At the HSE06 ΔSCF on r²SCAN+rVV10 geometries level, a surface Hf atom (bonded to 6 O, and to N of the adsorbate; 1.6 Å below the adsorbate-free surface's top heavy atom) beside intact adsorbed (3-aminopropyl)triethoxysilane on hydroxylated m-HfO₂(1̄11) slab with 2.3 singly coordinated and 2.3 bridge-bonded OH groups per nm² of surface (adsorption density 0.76 nm⁻²) (remark: its lab check passed, but had no case like this; partly dissociated, with a bond stretched by over 18%; a bond of the surface opens; less sure for a transition metal in a compound) shows a core-level Hf 4f7/2 binding-energy shift (relative to the substrate's own line) of 0.10 eV. According to ωB97X-D3(BJ), the transition state of the gas-phase reaction HfCpCl3 + HOSiH2OSiH2OH → Hf(OSiH2OSiH2OH)CpCl2 + HCl (singlet path; second reactant: a molecular model of a pair of neighbouring silanols; surface modeled: silica) (remark: another of the model's groups binds in the highest saddle, which may lie too low) has a Hf-Cl distance (breaking bond) of 2.91 Å, a Hf-Cl Mayer bond order (breaking bond) of 0.40, a H-O distance (breaking bond) of 1.59 Å, a H-O Mayer bond order (breaking bond) of 0.12, a Hf-O distance (forming bond) of 2.07 Å and a Hf-O Mayer bond order (forming bond) of 0.69. At the r²SCAN+rVV10 level, a surface O atom (bonded to Si, and to Hf of the adsorbate; 0.3 Å below the adsorbate-free surface's top heavy atom) beside the adsorbed product of the step O-HfCl(OH)2* + H2O → O-Hf(OH)3* + HCl (earlier: HfCl4 binds at O-H and loses Cl as HCl, then H2O replaces the grafted group's Cl with OH, releasing HCl (twice)) on SiO₂(101) (α-cristobalite, single SiOH: 4.9 nm⁻²) (adsorption density 0.61 nm⁻²) (remark: the product may have lower forms) shows a bond length O-Si of 1.61 Å and a bond length O-Hf (to the adsorbate) of 1.94 Å. According to PBE0-D3(BJ)/SMD//B3LYP-D4, the splitting of the Ge-Ge bond by aqueous F⁻ in the GeH(GeH₃)₂-GeH₃ cluster representing germanium (3 additional explicit water molecules, 1 M etchant, direct pathway without adduct formation) (remark: this method missed its lab check; ωB97M-V's barriers for Ge and SiGe are far above those from measured etch rates) has a Gibbs energy barrier at 25 °C (largest rise from the reactants or any minimum reached first) of 165.8 kJ/mol and a log10 of the Eyring rate per bond in s⁻¹ (25 °C, 1 mol/L of etchant) of -16.3. According to transition-state theory on r²SCAN+rVV10, the reaction C4H10N* → C4H9* + HN* at a full inhibitor layer of butylamine (bound by BuNH2 → C4H10N* + ½ H2; 5.9 per nm²) on bare Mo(110) (1.54 nm² cell) (remark: this method missed its lab check on layers' densities and losses; the products may lie far above their lowest places; with estimated vibrations) has a log10 of the reverse rate constant in s⁻¹ (250 °C) of -2.6. At the RPBE//r²SCAN+rVV10 level, initially unpassivated platinum (111) surface with hydrogen adsorbed to an areal density of 15.0 atoms/nm² (lateral cell area of 0.80 nm²) (remark: a rebuilt layer, which a real surface needn't reach; r2SCAN+rVV10 missed its lab check on level shifts; r2SCAN+rVV10's magnetism here may be an artefact) shows a work function of 4.86 eV and a change in work function from the unmodified surface of -0.64 eV. At the DFT-r2SCAN level, an In atom (with a share of the trapped electrons; neighbours O at 2.12, 2.15, 2.30 and 2.31 Å; nearest metal Zn at 2.66 Å; 1.88 Å from the defect) at an O vacancy holding one H (charge -1; as H on metal; the missing O was bonded to 2 In, 1 Ga and 1 Zn; nearest metals In at 1.9 Å, Ga at 1.9 Å, Zn at 2.0 Å, In at 2.7 Å and Ga at 3.6 Å) in a-InGaZnO₄ cooled at a rate of 270 × 10¹² K/s (remark: such values missed their lab check, which had only other elements; a learned potential made the glass; it may ionize in a larger cell; metals trap two of the electrons, and in HSE06 such forms are almost never as stable as charge +1) shows a quadrupole coupling C_Q of ¹¹⁵In of -363 MHz and a field-gradient asymmetry η of 0.40. At the PBEsol on rescaled r²SCAN geometries level, a free-standing 1.89 nm thick (111) film of Al3Sc (Pm-3m) (8 atomic layers, with 3.5 F atoms/nm² adsorbed in an ordered layer on the top face, 300 K, current along [10-1]) (remark: not checked against measurements) shows a ballistic conductance per width (Fermi level shifted by -0.2 eV) of 9.22 G₀/nm, a ballistic conductance per width (Fermi level shifted by -0.1 eV) of 8.35 G₀/nm, a ballistic conductance per width (Fermi level shifted by +0.1 eV) of 8.61 G₀/nm and a ballistic conductance per width (Fermi level shifted by +0.2 eV) of 8.60 G₀/nm.